Simulation summary

Q: What does DFT (PBEsol) give for Ti4TaV3N4 in I4mm (remark: doubtful: the cell and its end members may not have kept one structure)?
A: The energy of mixing from TiVN and TiTaN in the P4/nmm structure is 33.82 meV/atom.